Calculated properties

r2SCAN+rVV10 predicts that monoclinic AgHgI<sub>3</sub> in Cc has a magnetic moment of 0.0 μB/atom.